Calculated properties

YScTe2Se2 [C2/c], temperature: 600, bands: hse06, carriers: electrons, doping: 19 by strained cells' levels (r²SCAN, without spin-orbit coupling) -> electron DP constant 5.5 eV
cubic Ca3InO4 [Pm-3m, cubic], wavelength: 633, thickness: 10 by PBEsol -> smallest principal plasma frequency ħω_p 3.22 eV, middle principal plasma frequency normalised by the highest 1, photon-energy span of the optically clear window above the lowest-lying plasmon mode 1.12 eV, reflectance R at λ = 633 nm 6 %, −Re(ε)/Im(ε) at a wavelength of 633 nm 0.00, L* colour parameter 38
orthorhombic AgGaTeS [Pna21, orthorhombic], temperature: 900, bands: hse06, carriers: electrons, doping: 19 by r²SCAN's bands fitted to HSE06's (with spin-orbit coupling) -> Eg used (HSE06+SOC) 1.76 eV
Gd2MoO6 [C2/c] by r²SCAN, with HSE06's ε∞ -> highest phonon frequency at Γ with the non-analytical term correction 882 cm⁻¹
trigonal BaSr2Hf6N9 [P-31m, trigonal] by PBEsol -> ΔEf -1.6 eV/atom
tetragonal Cu2MgGeTe4 [I-42m, tetragonal], (110) face by r²SCAN+rVV10 (remark: may be polar) -> specific surface energy 0.6 J/m2
orthorhombic Y2GaAl5 [Amm2, orthorhombic], spin-orbit: if heavy by phonons alone in r²SCAN, at 300 K -> intrinsic (phonon-limited) resistivity ρe-ph at T = 300 K (r²SCAN plus SOC correction, if any) 17.19 micro-ohm cm, conduction-electron mean free path at 300 K calculated with r2SCAN plus any correction for spin-orbit interaction 11.6 nm
orthorhombic CuPtO2 [Pmna, orthorhombic], temperature: 300 by Boltzmann equation in r²SCAN+U -> mean phonon Γ/ω at 300 K (r2SCAN+U BTE) 0.59 %, wave-like tunneling fraction of the lattice thermal conductivity at 300 K from the Boltzmann transport equation with r2SCAN+U 0.20 %
orthorhombic LiC [Cmcm, orthorhombic] by r2SCAN -> shear modulus μ 82 GPa, E-modulus 194 GPa
cubic ScZrPt6 [Fm-3m, cubic] by r2SCAN -> cell volume per atom 16 A^3/atom
orthorhombic Ag2S3 [Fdd2, orthorhombic] by DD-r²SCANH with spin-orbit coupling -> DD-r²SCANH direct–fundamental gap difference Eg,dir − Eg 0.06 eV
tetragonal Sr4Ga8Ge15 [I-42m, tetragonal], (312) face by r²SCAN+rVV10 (remark: may be polar) -> specific surface energy 1.1 J/m2
rhombohedral CuPdAl2O4 [R-3m, rhombohedral] by r2SCAN -> ΔEf -2.3 eV/atom
triclinic Sr2ZrTi(BO3)4 [P-1, triclinic] by r2SCAN -> compression modulus 114 GPa
Pt2Ag4Zn [I4/mmm] by r2SCAN -> crystallographic density Dx 13.13 g/cc, signed distance to the hull of all other phases (positive above) 5 meV atom⁻¹, cohesive energy (E_coh) 3.66 eV/atom, D(EF) 0.28 per eV per atom
orthorhombic HfTaSi [Fmmm, orthorhombic] by r2SCAN -> crystallographic density Dx 12.58 g/cc, signed distance to the hull of all other phases (positive above) 46 meV atom⁻¹, cohesive energy (E_coh) 7.03 eV/atom, D(EF) 0.50 per eV per atom
CdZnSi2As4 [I-4] by an independent-particle absorption spectrum (r²SCAN, shifted to HSE06's gap) -> theoretical energy of the absorption threshold above the fundamental gap 0.13 eV, Δn(589 nm) 0.055, index of refraction at 589 nm 3.81
orthorhombic lanthanum lutetium oxide [Pnma, orthorhombic] by HSE06 -> static k value 32 [experiment: static permittivity 22 (perovskite, single crystal)]
cubic Sc3Zn3O [Fd-3m, cubic], (111) face by r2SCAN -> specific surface energy 1.5 J/m2
Na3BSe3 [P63/m] by HSE06 -> highest zone-centre vibrational wavenumber from HSE06, excluding the LO shift 718 cm⁻¹, HSE06 integrated intensity of the strongest infrared band 983 km/mol per formula unit, HSE06 total integrated infrared absorption intensity per unit volume 9.04 km/mol per Å³, HSE06 intensity of the strongest IR band as a share of the total IR intensity 59 %, HSE06 frequency of the most intense IR mode 718 cm⁻¹
KFePt2O6 [P-31m] by r²SCAN+U -> cell volume per atom 16 A^3/atom
β-sodium tetrahydridoborate [P42/nmc, tetragonal] by r²SCAN+rVV10 -> ΔEf -0.4 eV/atom [experiment: NaBH4 (Fm-3m): formation enthalpy -188.6 kJ/mol (298 K)]
triclinic CrSiS3 [P-1, triclinic] by r²SCAN+rVV10 (remark: without scattering by spins) -> a-axis lattice thermal conductivity at 300 K (r2SCAN, phonon BTE) 3.19 W m-1 K-1, lattice thermal conductivity along the b axis at 300 K (BTE, r2SCAN) 3.55 W m-1 K-1, c-axis κ_lat at 300 K from first-principles Boltzmann transport (r²SCAN) 1.57 W m-1 K-1, isotopically pure average lattice thermal conductivity at 300 K (r2SCAN, BTE) 2.88 W m-1 K-1, phonon thermal conductivity κph in the direction where it is highest, from the Boltzmann equation with r2SCAN at 300 K 3.85 W m-1 K-1
trigonal Ba4Ni3O9 [P321, trigonal] by r²SCANh (remark: the magnetic order is undecided) -> maximum magnetic moment on an individual atom 1.69 Bohr magnetons, net magnetization 0.10 T, E(lowest non-FM order) − E(FM) 0.0 meV per magnetic atom